First-principles data

Within r2SCAN meta-GGA, a (11$\bar{2}$0)-oriented Be$_2$MgP$_2$ surface in P$\bar{3}$m1, No. 164 (9.1 Å thick film) is found to have a specific surface energy of 0.95 J/m2.
anti-ThCr2Si2-type BiLa$_2$O$_2$ was studied in r2SCAN meta-GGA, where its density of states within about 0.4 eV of the Fermi energy equals 0.151 states/eV per atom.
MgCdZnSeS2 in C2 was studied in PET-OMat-S (machine-learned potential), where its formation energy from the elements equals -0.92 eV per atom.
Within DFT-LDA, the (100) surface of W6Mo in C2/m (9.0 Å film) is found to have a density of states within about 0.2 eV of the Fermi energy of 0.750 states/eV per atom.
MnMoV$_2$ in F$\bar{4}$3m, No. 216 was studied in DFT (PBEsol), where its lowest Γ-point phonon frequency excluding acoustic modes (imaginary reported as negative) equals 256.5 cm-1.
Within HSE06 hybrid DFT, a two-dimensional crystal of Sn$_2$CdPbS$_4$ in Pm, No. 6 (number of layers: 2) is found to have a calculated min. direct gap of 0.289 eV.
Mg$_5$STe$_4$ in I$\bar{4}$m2, No. 119 was studied in r2SCAN meta-GGA, where its hole effective mass (harmonic mean over directions) equals 0.535 mₑ.
Within r2SCAN+rVV10, a (010)-oriented ZnSnO$_2$ surface in Pm, No. 6 (15.3 Å thick film) is found to have an electron affinity of 3.28 eV.
Within r2SCAN meta-GGA, ZnMgGeSiAs$_4$ in I$\bar{4}$, No. 82 is found to have a shear modulus (VRH average) of 36.80 GPa, an E$_{VRH}$ of 93.49 GPa, a stiffness matrix element C11 of 103.0 GPa, a stiffness matrix element C12 of 48.72 GPa, a stiffness matrix element C13 of 52.58 GPa and a stiffness matrix element C33 of 97.21 GPa.
Within SevenNet-0 (machine-learned potential), substitutional Cu on the Ag site (Cu$_\text{Ag}$) (12-fold site) in Al$_4$Ag$_8$Y in C2/m, No. 12 (1/16 substitution) is found to have an energy of substitution of -0.10 eV.
Within WC, substitutional W on the Ti site (W$_\text{Ti}$) in V$_2$Ti in Fd$\bar{3}$m, No. 227 (1/8 substitution) is found to have a density of states within about 0.4 eV of the Fermi energy of 2.006 states/eV per atom.
A sheet of TeAsCl in P3m1 (1 layer) was studied in LDA+SOC, where its calculated E$_g$ equals 1.45 eV.
Within DFT (PBEsol), a (11$\bar{2}$0)-oriented Ti$_4$C$_2$PSe surface in P$\bar{6}$m2, No. 187 (6.4 Å thick film) is found to have a density of states within about 0.2 eV of the Fermi energy of 0.538 states/eV per atom.
Within rVV10, substitutional Ir on the Pb site (Ir$_\text{Pb}$) in orthorhombic lead monoxide (1/16 substitution) is found to have a total spin magnetic moment of the cell of 1 μ_B and a maximum spin magnetic moment on a single atom of 0.509 μ_B.
A sheet of InGaSe3 in P21/m (2 layers) was studied in HSE06+D3(BJ), where its valence band maximum below the vacuum level equals 6.58 eV.
A thin film exposing the (11$\bar{2}$0) face of IrV$_2$C (with a thickness of about 7 Å, orientation given in the ordered crystal's own axes) was studied in optB88-vdW, where its workfunction equals 4.35 eV.
Within PET-OMat-S+D3(BJ) (machine-learned potential), a neutral Tl vacancy in CsTlO2 in R-3m (28-atom cell, from the pure elements) is found to have a formation energy of 5.65 eV.
Within HSE12s, Ni$_2$Nb$_2$GeSi in Pmc2$_1$, No. 26 is found to have a density of states within about 0.4 eV of the Fermi energy of 0.423 states/eV per atom.
Within HSE06+D3, a sheet of Mg2Al2Se3Te2 in P-3m1 (1 layer) is found to have a valence band maximum below the vacuum level of 5.62 eV.
Within DFT (PBEsol), Hf substituting for Nb in TiNbWAl9 in Cm (1 in 5) is found to have a density of states within about 0.4 eV of the Fermi energy of 0.286 states/eV per atom.
Sc6Bi3Te2S in C2/m was studied in r2SCAN+SOC (remark: doubtful: it includes the strain energy of another functional's geometry), where its excess enthalpy over a mechanical mixture of R$\bar{3}$m Sc$_2$BiTe and R$\bar{3}$m Sc$_2$BiS equals 16.60 meV per atom.
A thin film exposing the (110) face of ZnPd$_2$Ta (approx. thickness 8 Å, Pt instead of the outermost Pd) was studied in HSE06 hybrid DFT, where its calculated E$_g$ equals 0.00 eV.
Within DFT (PBEsol), Cs$_2$GeF$_2$Br$_3$Cl in Fmm2, No. 42 is found to have a m$_e$* of 0.63 mₑ.
Ba2Sc2Au2Te3Se3 in Pm was studied in r2SCAN meta-GGA, where its hole effective mass (harmonic mean over directions) equals 0.343 mₑ and its excess enthalpy over a mechanical mixture of P21/m BaScAuTe$_3$ and P21/m BaScAuSe$_3$ equals 56.00 meV per atom.